Calculated properties

crystal	symmetry	system	expt.	functional	remark	result
B19 PtNb	-	-	-	DFT-PBEsol	-	formation energy from the elements -0.66 eV atom⁻¹
SnAuCa	Imm2, #44	-	-	DFT (r2SCAN)	-	net magnetic moment μ 0.00 μ_B/atom
Bi2CaTe4	R-3m, #166	-	-	r²SCAN+rVV10	no self-trapped carrier was found	self-trapping energy for holes 0.00 eV
ZrK4Se4	P42/nmc, #137	-	-	G0W0@r²SCAN	-	computed E_g^G₀W₀ 4.62 eV
Hf7SiO16	P1	(01-1) surface	-	DFT (r2SCAN)	-	surface energy σ 1.26 J/m2
Ba4Sb2O	I4mm, #107	-	-	G0W0 with spin-orbit coupling	-	computed energy gap 1.34 eV
wurtzite ZnO	P63mc	interstitial H	-	a hydrogen-like model (on r²SCAN's band mass)	a hydrogen-like estimate	DD-RSH-CAM energy separation between the deepest defect level and the nearer of the VBM and CBM 0.03 eV; interstitial H donor level below the CBM (DD-RSH-CAM) 0.03 eV
ordered Cd0.5Zn0.5GeP2	I-4, #82	nitrogen interstitial	-	r²SCAN, against HSE06's band edges	-	defect donor level below the conduction band edge 1.15 eV; acceptor transition level relative to the valence band maximum 0.98 eV; deepest defect energy level (above the VBM or below the CBM, whichever is closer) 0.86 eV
ordered AuGa0.5Al0.5Se2	I-4, #82	-	-	G0W0 with spin-orbit coupling	-	computed energy gap 0.62 eV
Mo3Zn2O8	P63mc, #186	iron substitutional on molybdenum	-	the study of a defect (r²SCAN, against HSE06's band edges)	-	defect formation enthalpy at mid-gap E_F under the growth conditions most favourable to the defect 1.03 eV
Ca2SrF6	I4/mmm, #139	-	-	DFT (r2SCAN)	-	density ρ 3.63 g/cc; E_hull (compound itself excluded from the hull) 14 meV/atom; cohesive energy of the solid 5.48 eV atom⁻¹
Zn8Ti7NbF48	R-3	-	-	r²SCAN0	the magnetic order is undecided	maximum atomic magnetic moment μ_max 0.49 Bohr magnetons; saturation magnetic polarisation J_s 0.01 T
rock-salt GeSe	Fm-3m	-	GeSe (Pnma): formation enthalpy -50.3 kJ/mol (298.15 K)	r²SCANh	-	formation energy from the elements -0.12 eV atom⁻¹
ZnAg2SiTe4	I-4, #82	-	-	hybrid DFT (HSE06)	-	computed E_g^dir 1.53 eV; computed band-gap energy (incl. SOC) 1.31 eV
Fe2ThSiC	Cmcm, #63	-	-	DFT-PBEsol	-	atomic volume 13.7 A^3/atom
Na4SiO4	P-1, #2	-	-	DFT (r2SCAN)	-	net magnetic moment μ 0.00 μ_B/atom
UWC2	Pnma	(012) surface	-	DFT (r2SCAN)	-	work function φ 2.93 eV
MoRb2F8	Pnma, #62	(011) face	-	r²SCAN+rVV10	about 0.4 eV more on a face of like energy; the crystal distorts in a learned potential	electron affinity χ from a semilocal functional 4.83 eV; IE (semilocal DFT) 7.68 eV
ordered Sr0.5Ca0.5I2	P2/m, #10	-	-	r²SCAN+rVV10	-	formation energy from the elements -1.89 eV atom⁻¹
CdAg2SiTeS3	Cm, #8	-	-	DFT (r2SCAN)	-	ε_elec from r2SCAN 6.75
Ta4SrO11	P6322, #182	(10-10) face	-	DFT (r2SCAN)	-	surface energy σ 1.23 J/m2
Ni2W	Immm, #71	(110) face	-	DFT (r2SCAN)	on (110), with the saddle 0.36 eV below the gas	r²SCAN barrier height E_b for dissociative chemisorption of gaseous H2 0 eV
IrGaSrO6	P312, #149	-	-	DFT (r2SCAN)	the magnetic order is undecided	net magnetic moment μ 0.00 μ_B/atom
InEu3O	Pm-3m, #221	(110) face	-	DFT (r2SCAN)	-	work function φ 2.30 eV
ZnAlAsS	R3m	neutral Zn vacancy, Zn-rich	-	r²SCAN+rVV10	-	E_form 3.28 eV
FeNb4S8	P63/mmc	(0001) surface	-	RPBE	-	O adsorption energy (RPBE) 1.29 eV; adsorption energy of CO calculated with the RPBE functional -1.07 eV; DFT-RPBE adsorption energy of atomic oxygen minus that of CO 2.36 eV
Co11Mn4Ge5	I4/m, #87	(301) face	-	DFT (r2SCAN)	-	surface energy σ 2.28 J/m2
Nb2Al3	I4/mmm	-	-	DFT (r2SCAN)	-	density ρ 5.34 g/cc; E_hull (compound itself excluded from the hull) 206 meV/atom; cohesive energy of the solid 4.95 eV atom⁻¹; electronic DOS g(E_F) 0.83 per eV per atom
InMg2AgTe4	I-42m, #121	-	-	DFT (r2SCAN)	-	net magnetic moment μ 0.00 μ_B/atom
Ca8La8NiCo7Nb8O48	P1	-	-	r²SCAN+U	-	atomic volume 12.4 A^3/atom
In2Mg2Te5	C2, #5	(40-3) face	-	r²SCAN+rVV10	-	surface energy σ 0.44 J/m2
TiTaC2	R-3m	dilute As solute	-	DFT (r2SCAN)	-	ΔH_sol(As on C site) 2.35 eV; C-site substitutional solution enthalpy of As at solute saturation 3.15 eV; ΔV per As-for-C substitution 12.8 Å^3